| crystal | symmetry | system | method | remark | highest-frequency Γ mode without LO–TO splitting [1/cm] |
|---|---|---|---|---|---|
| trigonal ordered Sn0.6Ge0.4S2 | P-3m1 | -2.4% biaxial (0001) strain at constant perpendicular cell length | r²SCAN+rVV10 | without LO-TO splitting | 400 |
| orthorhombic In2Ga4PAs5 | Pmm2 | under uniaxial strain of -3.6% in the [001] direction | r2SCAN | without LO-TO splitting | 363 |
| orthorhombic ordered BaTe0.2Se0.8 | Immm | - | r2SCAN | without LO-TO splitting | 149 |
| V8Pd | I4/mmm | at 3 GPa | PET-OMAD-S (machine-learned potential) | without LO-TO splitting | 306 |
| cubic Ag3VTe4 | P-43m | (110) biaxial strain, ε = -1% | PET-OMat-S (machine-learned potential) | without LO-TO splitting | 256 |
| TiAs2O6F2 | P-3m1 | on the lattice of HfAs2O6F2 | SevenNet-0+D3(BJ) (machine-learned potential) | without LO-TO splitting | 921 |
| orthorhombic HfRhNiCu | Pmmm | (001) biaxial strain, ε = +1.6% | PET-OMat-S (machine-learned potential) | without LO-TO splitting | 228 |
| rhombohedral ordered Cd0.25Zn0.75S | R3m | 0.5 GPa | r2SCAN | without LO-TO splitting | 347 |
| rhombohedral ordered In0.2Ga0.8Sb | R3m | 4.5 GPa | r2SCAN | without LO-TO splitting | 242 |
| BeCN2 | I-4m2 | - | PET-OMat-S (machine-learned potential) | without LO-TO splitting | 2134 |
| orthorhombic Sc3SbTe2 | Immm | - | HSE06 | without LO-TO splitting | 229 |
| tetragonal Pb3SnSeTe3 | P4/mmm | +3% biaxial (001) strain at constant perpendicular cell length | optB88-vdW | without LO-TO splitting | 114 |